First-principles data

According to DFT-r2SCAN, a Ga atom (bonded to 4 O; 3.71 Å from the defect) at an O vacancy holding one H (charge -1; as H on metal; the missing O was bonded to 2 Ga and 1 Zn; nearest metals Zn at 1.5 Å, Ga at 1.7 Å, Ga at 2.1 Å, In at 3.3 Å and In at 3.8 Å) in amorphous InGaZnO4 of low density (5.24 g/cm³) (remark: such values missed their lab check; a learned potential made the glass; metals trap two of the electrons, and in HSE06 such forms are almost never as stable as charge +1) has a ⁷¹Ga quadrupolar coupling constant C_Q of -12.8 MHz and a η_Q of 0.50.